DFT (r2SCAN) predicts that Ni substituting for Au (10-fold site) in MgAu5As (P4/mmm) (1 in 20) has a unit-cell parameter a of 4.101 Å, a unit-cell edge length c of 7.619 Å, an average bond length at the dopant site (10 nearest neighbors) of 2.723 Å and a ΔV/V (per-atom volumes) of -1.520 %. DFT (r2SCAN) gives the (11-20) surface of Ac2S2Te (P-3m1) (9.7 Å film) a surface energy σ of 0.69 J/m2. optPBE-vdW predicts that a Zn_Pd center in GaNiPdBa (R3m) (1/8 substitution) has a density of states within about 0.4 eV of the Fermi energy of 0.568 states/eV per atom. DFT (PBEsol) predicts that the (10-10) surface of Rb2NaRhCl6 (P-3m1) (6.0 Å film) has an electron affinity (EA) of 3.40 eV. HISS predicts that a neutral O interstitial in BaEuFe2O5 (P4/mmm) (36-atom cell) (remark: not the ground state) has a net spin magnetic moment per cell of 60 μB and a maximum spin magnetic moment on a single atom of 5.977 μB. DFT (r2SCAN) gives Zn4Mg2Se2S3Te (Cm) a Se–neighbour distance averaged over the 4 closest atoms of 2.494 Å and a S–neighbour distance averaged over the 4 closest atoms of 2.409 Å. DFT (PBEsol) predicts that a neutral Ne interstitial in BaCrSeO6 (C2) (27-atom cell, from the pure elements) has a formation enthalpy of 0.85 eV. PET-MAD-S 1.6 (machine-learned potential) predicts that Sn3CdSe4 (P4/mmm) has a bulk modulus B of 53 GPa. DFT (r2SCAN) gives a Ti_Ta center in M-gadolinium tantalate (1/4 substitution) a substitution energy E_sub of 2.47 eV. r²SCAN+SOC gives the (110) facet of ZnRh3W2 (P4/mmm) (film 3.9 angstroms in thickness) a density of states within about 0.2 eV of the Fermi energy of 1.068 states/eV per atom. DFT (LDA) predicts that ordered GeS0.5Se1.5 (P-1) (remark: doubtful: it includes the strain energy of another functional's geometry) has a formation energy per atom of -0.22 eV atom⁻¹. DFT (PBEsol) gives Ga substituting for Sn (5-fold site) in Sr2Rh4Sn3Sb (C222) (1 in 9) a density of states within about 0.4 eV of the Fermi energy of 0.533 states/eV per atom.